Calculated properties

At the MS1 level, the (010) surface of MgZn3SSe3 [Cm] (10.0 Å film) (remark: doubtful: it includes the strain energy of another functional's geometry) shows a surface energy per unit area of 0.38 J/m2.

According to LDA (VWN), a (110)-oriented LaYAgCu surface [F-43m] (12.7 Å film) (remark: doubtful: it includes the strain energy of another functional's geometry) has a surface energy per unit area of 1.03 J/m2.

At the EAM (force field) level, the (110) surface of Ta2MoFe [Fm-3m] (8.8 Å film) shows a surface energy per unit area of 2.20 J/m2.

According to SevenNet-l3i5 (machine-learned potential), a (001)-oriented potassium dichloroiodate surface [C2/c] (13.0 Å film) has a surface energy per unit area of 0.06 J/m2.

At the MACE-MPA-0 (machine-learned potential) level, a (110)-oriented Y3CoTe surface [P21/m] (10.4 Å film) shows a surface energy per unit area of 0.92 J/m2.

At the optB86b-vdW level, the (11-20) surface of TiCoSi4 [R-3m] (5.4 Å film) (remark: doubtful: it includes the strain energy of another functional's geometry) shows a surface energy per unit area of 1.98 J/m2.

According to PET-MAD-S 1.6 (machine-learned potential), a (100)-oriented Ta2AuAl surface [I4/mmm] (5.8 Å film) has a surface energy per unit area of 2.41 J/m2.

According to SCAN+rVV10, the (11-20) surface of Sc4Pd2AuIn [R-3m] (11.8 Å film) (remark: doubtful: it includes the strain energy of another functional's geometry) has a surface energy per unit area of 1.37 J/m2.

At the SOGGA level, a (110)-oriented Pb3SnSe3Te surface [P4mm] (15.7 Å film) (remark: doubtful: it includes the strain energy of another functional's geometry) shows a surface energy per unit area of 0.26 J/m2.

At the HSE06 hybrid DFT level, a (10-10)-oriented GdCuCd surface [P-62m] (12.8 Å film) (remark: doubtful: it includes the strain energy of another functional's geometry) shows a surface energy per unit area of 1.29 J/m2.

At the GGA-PBEsol level, a (11-20)-oriented ordered GeS0.4Se0.4Te0.2 surface [R3m] (7.8 Å film) shows a surface energy per unit area of 0.29 J/m2.

At the DFT-LDA level, the (110) surface of Ta4W4Mo3 [C2/m] (8.9 Å film) (remark: doubtful: it includes the strain energy of another functional's geometry) shows a surface energy per unit area of 3.71 J/m2.

According to r2SCAN meta-GGA, a (10-10)-oriented GaAl2P3 surface [P31m] (11.6 Å film) has a surface energy per unit area of 0.87 J/m2.

At the GGA-PBEsol level, the (001) surface of Rb2CdF4 [I4/mmm] (20.7 Å film) shows a surface energy per unit area of 0.20 J/m2.

At the r2SCAN+D3(BJ)-ATM level, a (11-20)-oriented ordered Mg0.25Cd0.75S0.5Se0.5 surface [R3m] (6.3 Å film) (remark: doubtful: it includes the strain energy of another functional's geometry) shows a surface energy per unit area of 0.55 J/m2.

According to vdW-DF-cx, the (010) surface of Pd4Te [Fdd2] (13.2 Å film) (remark: doubtful: it includes the strain energy of another functional's geometry) has a surface energy per unit area of 1.09 J/m2.

At the HISS level, the (11-20) surface of Sc2TeSe [P-6m2] (3.9 Å film) (remark: doubtful: it includes the strain energy of another functional's geometry) shows a surface energy per unit area of 0.46 J/m2.

According to r2SCAN meta-GGA, a (010)-oriented Sc2VC2 surface [C2/c] (9.7 Å film) has a surface energy per unit area of 2.21 J/m2.

At the GGA-PBEsol level, a (110)-oriented Y2RuCo surface [Fm-3m] (9.4 Å film) shows a surface energy per unit area of 1.64 J/m2.

According to r2SCAN meta-GGA, a (100)-oriented YFePdSi2 surface [I-4m2] (11.8 Å film) (remark: doubtful: it includes the strain energy of another functional's geometry) has a surface energy per unit area of 1.78 J/m2.

At the GGA-PBEsol level, a (11-20)-oriented SrCuGe surface [P-6m2] (6.2 Å film) shows a surface energy per unit area of 1.02 J/m2.

At the r2SCAN meta-GGA level, a (100)-oriented CsMgBi surface [P4/nmm] (10.0 Å film) shows a surface energy per unit area of 0.35 J/m2.

At the vdW-DF level, the (110) surface of Au3InSb2 [I4/mmm] (5.6 Å film) (remark: doubtful: it includes the strain energy of another functional's geometry) shows a surface energy per unit area of 0.46 J/m2.

At the PET-OMat-S (machine-learned potential) level, a (11-20)-oriented SrAu2Cu surface [R-3m] (11.1 Å film) shows a surface energy per unit area of 0.74 J/m2.

At the r2SCAN+D4+SOC level, a (11-20)-oriented In5N4P surface [R3m] (7.2 Å film) shows a surface energy per unit area of 1.14 J/m2.

At the GGA-PBEsol level, a (10-10)-oriented ScZn2 surface [P63/mmc] (9.0 Å film) shows a surface energy per unit area of 1.42 J/m2.

At the vdW-DF3-opt1 level, a (010)-oriented Nb5Ge surface [Cmmm] (6.8 Å film) (remark: doubtful: it includes the strain energy of another functional's geometry) shows a surface energy per unit area of 2.80 J/m2.

At the r2SCAN meta-GGA level, a (010)-oriented germanium disulfide surface [Fdd2] (15.0 Å film) shows a surface energy per unit area of 0.30 J/m2.

According to PET-OMat-S (machine-learned potential), a (11-20)-oriented Mn3Fe5 surface [R-3m] (6.1 Å film) has a surface energy per unit area of 2.66 J/m2.

At the HSE06 hybrid DFT level, a (100)-oriented LuPb2 surface [I4/mmm] (5.8 Å film) (remark: doubtful: it includes the strain energy of another functional's geometry) shows a surface energy per unit area of 0.72 J/m2.

According to SevenNet-l3i5 (machine-learned potential), a (11-20)-oriented Pt3Ni surface [R-3m] (4.1 Å film) has a surface energy per unit area of 1.92 J/m2.

At the HSE06 hybrid DFT level, a (001)-oriented Na2Cu2ZrS4 surface [C2/m] (19.5 Å film) shows a surface energy per unit area of 0.29 J/m2.